Computed values

- trigonal ordered Cd0.5Zn0.5Se (space group #156): PBE+D3(BJ) G_VRH 17.02 GPa, VRH Young's modulus 46.51 GPa, single-crystal elastic constant C11 77.89 GPa, single-crystal elastic constant C12 47.30 GPa, single-crystal elastic constant C13 42.68 GPa
- WMoSi4 (space group P2): DFT-PBEsol (remark: doubtful) G_VRH 159.2 GPa, VRH Young's modulus 387.5 GPa, polycrystalline Poisson's ratio ν (Hill average) 0.217, longitudinal wave speed cL in a polycrystal 7.349 km s⁻¹, S-wave velocity of the polycrystalline material 4.420 km s⁻¹, elastic-constant Debye temperature TD 614.1 K
- trigonal WSSe (space group #164): PET-OMAD-S+D3(BJ) (machine-learned potential) G_VRH 47.47 GPa, VRH Young's modulus 118.9 GPa, single-crystal elastic constant C11 245.0 GPa, single-crystal elastic constant C12 64.70 GPa, single-crystal elastic constant C13 28.83 GPa, single-crystal elastic constant C33 87.42 GPa
- tetragonal FeRu (space group #129): MACE-MPA-0 (machine-learned potential) G_VRH 123.8 GPa, VRH Young's modulus 311.5 GPa, single-crystal elastic constant C11 381.9 GPa, single-crystal elastic constant C12 81.09 GPa, single-crystal elastic constant C13 179.9 GPa, single-crystal elastic constant C33 286.6 GPa
- trigonal In6P2NAs3 (space group #157): GFN1-xTB (tight binding) G_VRH 17.94 GPa, VRH Young's modulus 48.85 GPa, single-crystal elastic constant C11 85.16 GPa, single-crystal elastic constant C12 46.93 GPa, single-crystal elastic constant C13 39.51 GPa, single-crystal elastic constant C33 107.8 GPa
- tetragonal Ti2RuAl (space group #123): PET-OMat-S (machine-learned potential) G_VRH 45.69 GPa, VRH Young's modulus 124.0 GPa, single-crystal elastic constant C11 177.3 GPa, single-crystal elastic constant C12 142.2 GPa, single-crystal elastic constant C13 125.9 GPa, single-crystal elastic constant C33 164.7 GPa
- Cd2GaTaAs4 (space group Pmm2): DFT-PBEsol (remark: doubtful) G_VRH 14.46 GPa, VRH Young's modulus 40.22 GPa, polycrystalline Poisson's ratio ν (Hill average) 0.391, longitudinal wave speed cL in a polycrystal 3.579 km s⁻¹, S-wave velocity of the polycrystalline material 1.515 km s⁻¹, elastic-constant Debye temperature TD 173.1 K
- tetragonal Pb3S2Se (space group #139): DFT-PBEsol G_VRH 31.62 GPa, VRH Young's modulus 80.15 GPa, single-crystal elastic constant C11 98.11 GPa, single-crystal elastic constant C12 59.96 GPa, single-crystal elastic constant C13 14.21 GPa
- tetragonal NbAs (space group #109): DFT-PBEsol G_VRH 91.76 GPa, VRH Young's modulus 234.8 GPa, single-crystal elastic constant C11 289.7 GPa, single-crystal elastic constant C12 155.7 GPa, single-crystal elastic constant C13 124.2 GPa, single-crystal elastic constant C33 231.3 GPa
- orthorhombic NbTa5 (space group #65): PET-OMAD-S (machine-learned potential) G_VRH 23.33 GPa, VRH Young's modulus 66.94 GPa
- orthorhombic SnGe2SiO8 (space group #35): rigid-ion Morse (force field) G_VRH 144.2 GPa, VRH Young's modulus 367.1 GPa
- ZrNbCSi (space group R3m): PET-OMAD-S (machine-learned potential) G_VRH 57.89 GPa, VRH Young's modulus 155.1 GPa, single-crystal elastic constant C11 255.5 GPa, single-crystal elastic constant C12 104.8 GPa, single-crystal elastic constant C13 120.5 GPa, single-crystal elastic constant C33 252.4 GPa